{"compound": "baddeleyite (ZrO2)", "system": "Cl-for-O substitution adjacent to a Ta-for-Zr substitution (ClO–TaZr), charge +1, spin 1/2, on the O site with 3 Zr at a mean 2.09 Å, about C1 symmetry, nucleus: Zr with 7 O at 2.05 to 2.26 Å, 3.49 Å from the atom with the most spin", "method": "hybrid DFT (HSE06)", "remark": "hardly checked against measurements for such a metal; the isotropic part lacks core polarization", "axial ⁹¹Zr hyperfine coupling b (A∥ = a + 2b) [MHz]": 0.60}